First-principles data

ωB97X-D3(BJ) gives gaseous Zr(NMe2)3(O2CH) (name: tris(dimethylamido)(formato)zirconium) a net atomic charge of zirconium in the Hirshfeld scheme of 0.67 e, a min. Hirshfeld charge, single NMe2 ligand of -0.15 e, a most positive Hirshfeld (stockholder) charge on a coordinated N(CH₃)₂ group of -0.10 e and a net Hirshfeld charge on the coordinated HCOO of -0.28 e.